Calculated properties

[PBEsol+DMFT] Fe₆Ni₇Pt in P4/mmm: largest local d moment surviving at long times in the paramagnet = 2.365 Bohr magnetons, highest instantaneous on-site magnetic moment of the d electrons = 2.670 Bohr magnetons
[rigid-ion Morse (force field)] CrLiO₂ in C2/m, +1.5% biaxial strain in the (001) plane, other dimensions held (remark: doubtful: it relaxed to a cell whose proportions differ from the given one's by over 8%): E_strain = 5.747 meV atom⁻¹, ⟨σ∥⟩ (tension positive) = 6.741 GPa
[DD-r2SCANH] K₃NbO₄ in I4̄2m: calculated VBM–CBM gap = 7.24 eV
[DFT (r2SCAN)] Mo₂Ta in P6₃/mmc: average volume per atom = 17.0 Å³ per atom